Simulation summary

* monoclinic Ca2AlMoO5 (calcium aluminum molybdenum oxide) (Cc, No. 9): r²SCAN+U magnitude of the Mo quadrupole coupling constant 5.22 MHz, position of the highest-frequency peak in the molybdenum NQR spectrum 1.54 MHz
* monoclinic Na2Zn2(C2O4)3·2H2O (P21/c, No. 14): r²SCAN+rVV10 magnitude of the Zn quadrupole coupling constant 14.2 MHz, position of the highest-frequency peak in the zinc NQR spectrum 4.20 MHz
* rhombohedral RbK2LaI6 (rubidium potassium lanthanum iodide) (R3, No. 146): r²SCAN+rVV10 magnitude of the La quadrupole coupling constant 4.29 MHz, position of the highest-frequency peak in the lanthanum NQR spectrum 0.919 MHz
* orthorhombic GdIrGe (gadolinium iridium germanide) (Pnma, No. 62): DFT-r2SCAN magnitude of the Ge quadrupole coupling constant 19.9 MHz, position of the highest-frequency peak in the germanium NQR spectrum 3.31 MHz
* monoclinic CuK2AsCl6 (C2, No. 5): r²SCAN+rVV10 magnitude of the Cu quadrupole coupling constant 16.6 MHz, position of the highest-frequency peak in the copper NQR spectrum 8.51 MHz, Vzz(As) 3.45 ×10²¹ V/m², quadrupole asymmetry parameter for arsenic 0.97, magnitude of the As quadrupole coupling constant 25.9 MHz, position of the highest-frequency peak in the arsenic NQR spectrum 14.9 MHz
* hexagonal TaNbGaC (tantalum niobium gallium carbide) (P-6m2, No. 187): DFT-r2SCAN magnitude of the Nb quadrupole coupling constant 26.7 MHz, position of the highest-frequency peak in the niobium NQR spectrum 4.46 MHz, Vzz(C) 0.14 ×10²¹ V/m², quadrupole asymmetry parameter for carbon 0.00
* monoclinic KLiNbBr6 (potassium lithium niobium bromide) (C2/c, No. 15): r²SCAN+rVV10 magnitude of the Li quadrupole coupling constant 0.011 MHz, position of the highest-frequency peak in the lithium NQR spectrum 0.006 MHz, Vzz(Nb) 13.8 ×10²¹ V/m², quadrupole asymmetry parameter for niobium 0.56, magnitude of the Nb quadrupole coupling constant 107 MHz, position of the highest-frequency peak in the niobium NQR spectrum 17.3 MHz
* InGaVF6 (P312): r²SCAN+U magnitude of the Ga quadrupole coupling constant 5.33 MHz, position of the highest-frequency peak in the gallium NQR spectrum 2.66 MHz, Vzz(V) 1.30 ×10²¹ V/m², quadrupole asymmetry parameter for vanadium 0.00, magnitude of the V quadrupole coupling constant 1.64 MHz, position of the highest-frequency peak in the vanadium NQR spectrum 0.351 MHz
* orthorhombic Cs2BaCaBr6 (cesium barium calcium bromide) (Pmmn, No. 59): r²SCAN+rVV10 magnitude of the Ba quadrupole coupling constant 19.4 MHz, position of the highest-frequency peak in the barium NQR spectrum 10.5 MHz, Vzz(Ca) -0.037 ×10²¹ V/m², quadrupole asymmetry parameter for calcium 0.66, magnitude of the Ca quadrupole coupling constant 0.036 MHz, position of the highest-frequency peak in the calcium NQR spectrum 0.007 MHz
* tetragonal intermetallic Sc2Cu2In (P4/mbm, No. 127): DFT-r2SCAN magnitude of the Cu quadrupole coupling constant 19.9 MHz, position of the highest-frequency peak in the copper NQR spectrum 10.6 MHz, Vzz(In) 11.4 ×10²¹ V/m², quadrupole asymmetry parameter for indium 0.00, magnitude of the In quadrupole coupling constant 212 MHz, position of the highest-frequency peak in the indium NQR spectrum 35.3 MHz
* Zr2Ir5Al (Pbam): DFT-r2SCAN magnitude of the Al quadrupole coupling constant 6.29 MHz, position of the highest-frequency peak in the aluminum NQR spectrum 1.77 MHz
* orthorhombic intermetallic SrRhPdAl5 (Imm2, No. 44): DFT-r2SCAN magnitude of the Pd quadrupole coupling constant 19.8 MHz, position of the highest-frequency peak in the palladium NQR spectrum 5.49 MHz
* tetragonal intermetallic CrRuRh2 (I4/mmm, No. 139): DFT-r2SCAN magnitude of the Ru quadrupole coupling constant 4.92 MHz, position of the highest-frequency peak in the ruthenium NQR spectrum 1.48 MHz, Vzz(Rh) 1.51 ×10²¹ V/m², quadrupole asymmetry parameter for rhodium 0.00
* rhombohedral intermetallic LaCu2Ga (R-3m, No. 166): DFT-r2SCAN magnitude of the Cu quadrupole coupling constant 35.0 MHz, position of the highest-frequency peak in the copper NQR spectrum 17.5 MHz, Vzz(Ga) 4.25 ×10²¹ V/m², quadrupole asymmetry parameter for gallium 0.00, magnitude of the Ga quadrupole coupling constant 17.6 MHz, position of the highest-frequency peak in the gallium NQR spectrum 8.79 MHz
* orthorhombic K3NaO5N2 (Immm, No. 71): DFT-r2SCAN magnitude of the N quadrupole coupling constant 5.80 MHz, position of the highest-frequency peak in the nitrogen NQR spectrum 4.82 MHz
* BaNiRhSn2 (I-4m2): DFT-r2SCAN magnitude of the Ni quadrupole coupling constant 0.420 MHz, position of the highest-frequency peak in the nickel NQR spectrum 0.210 MHz, Vzz(Rh) 0.41 ×10²¹ V/m², quadrupole asymmetry parameter for rhodium 0.00, Vzz(Sn) 12.8 ×10²¹ V/m², quadrupole asymmetry parameter for tin 0.45
* rhombohedral FrTlI2 (francium thallium iodide) (R-3m, No. 166): r²SCAN+rVV10 magnitude of the I quadrupole coupling constant 5.62 MHz, position of the highest-frequency peak in the iodine NQR spectrum 1.69 MHz
* orthorhombic intermetallic Pt2InGa (Pmmn, No. 59): DFT-r2SCAN magnitude of the Ga quadrupole coupling constant 17.5 MHz, position of the highest-frequency peak in the gallium NQR spectrum 8.76 MHz
* CsNaUCl6 (P-31c): r²SCAN+U magnitude of the Na quadrupole coupling constant 0.185 MHz, position of the highest-frequency peak in the sodium NQR spectrum 0.093 MHz, Vzz(Cl) 3.82 ×10²¹ V/m², quadrupole asymmetry parameter for chlorine 0.38, magnitude of the Cl quadrupole coupling constant 7.55 MHz, position of the highest-frequency peak in the chlorine NQR spectrum 3.87 MHz
* cubic Ba4Bi3ZnO12 (barium bismuth zinc oxide) (Im-3m, No. 229): DFT-r2SCAN magnitude of the Bi quadrupole coupling constant 249 MHz, position of the highest-frequency peak in the bismuth NQR spectrum 41.4 MHz, Vzz(Zn) 0.00 ×10²¹ V/m²
* Ti6O2N (Pnnm): DFT-r2SCAN magnitude of the N quadrupole coupling constant 0.162 MHz, position of the highest-frequency peak in the nitrogen NQR spectrum 0.157 MHz
* RbKCoO3 (P21/m): r²SCAN+U magnitude of the K quadrupole coupling constant 3.73 MHz, position of the highest-frequency peak in the potassium NQR spectrum 1.87 MHz, Vzz(Co) 7.45 ×10²¹ V/m², quadrupole asymmetry parameter for cobalt 0.14, magnitude of the Co quadrupole coupling constant 75.7 MHz, position of the highest-frequency peak in the cobalt NQR spectrum 16.2 MHz
* orthorhombic intermetallic Ca2MgIr2 (Immm, No. 71): DFT-r2SCAN magnitude of the Mg quadrupole coupling constant 15.8 MHz, position of the highest-frequency peak in the magnesium NQR spectrum 4.28 MHz
* orthorhombic Al3Cu2CoZr2Hf (Amm2, No. 38): DFT-r2SCAN magnitude of the Zr quadrupole coupling constant 21.2 MHz, position of the highest-frequency peak in the zirconium NQR spectrum 6.16 MHz, Vzz(Co) -2.55 ×10²¹ V/m², quadrupole asymmetry parameter for cobalt 0.11, magnitude of the Co quadrupole coupling constant 25.9 MHz, position of the highest-frequency peak in the cobalt NQR spectrum 5.55 MHz
* hexagonal NbCrSi (niobium chromium silicide) (P-62m, No. 189): DFT-r2SCAN magnitude of the Cr quadrupole coupling constant 6.33 MHz, position of the highest-frequency peak in the chromium NQR spectrum 3.19 MHz
* Sr2InTaO6 (I4/m): DFT-r2SCAN magnitude of the In quadrupole coupling constant 5.62 MHz, position of the highest-frequency peak in the indium NQR spectrum 0.937 MHz, Vzz(Ta) 2.13 ×10²¹ V/m², quadrupole asymmetry parameter for tantalum 0.00, magnitude of the Ta quadrupole coupling constant 163 MHz, position of the highest-frequency peak in the tantalum NQR spectrum 35.0 MHz
* BaInGe (P63/mmc): DFT-r2SCAN magnitude of the Ge quadrupole coupling constant 11.7 MHz, position of the highest-frequency peak in the germanium NQR spectrum 1.96 MHz
* orthorhombic intermetallic Mg2Pd2In (Immm, No. 71): DFT-r2SCAN magnitude of the Pd quadrupole coupling constant 140 MHz, position of the highest-frequency peak in the palladium NQR spectrum 37.5 MHz, Vzz(In) 22.3 ×10²¹ V/m², quadrupole asymmetry parameter for indium 0.69, magnitude of the In quadrupole coupling constant 416 MHz, position of the highest-frequency peak in the indium NQR spectrum 66.5 MHz
* orthorhombic Cs2GaTiI6 (cesium gallium titanium iodide) (Immm, No. 71): r²SCAN+U+rVV10 magnitude of the Ga quadrupole coupling constant 1.03 MHz, position of the highest-frequency peak in the gallium NQR spectrum 0.518 MHz, Vzz(Ti) 7.99 ×10²¹ V/m², quadrupole asymmetry parameter for titanium 0.07, magnitude of the Ti quadrupole coupling constant 47.7 MHz, position of the highest-frequency peak in the titanium NQR spectrum 10.2 MHz
* tetragonal BiGdO2I2 (P4mm, No. 99): r²SCAN+rVV10 magnitude of the Bi quadrupole coupling constant 86.0 MHz, position of the highest-frequency peak in the bismuth NQR spectrum 14.3 MHz, Vzz(O) 3.93 ×10²¹ V/m², quadrupole asymmetry parameter for oxygen 0.96, magnitude of the O quadrupole coupling constant 2.43 MHz, position of the highest-frequency peak in the oxygen NQR spectrum 0.647 MHz
* BaAg5In (I-4m2): DFT-r2SCAN magnitude of the In quadrupole coupling constant 15.9 MHz, position of the highest-frequency peak in the indium NQR spectrum 2.65 MHz
* orthorhombic InAlN2 (indium aluminum nitride) (Pmc21, No. 26): DFT-r2SCAN magnitude of the Al quadrupole coupling constant 2.98 MHz, position of the highest-frequency peak in the aluminum NQR spectrum 0.815 MHz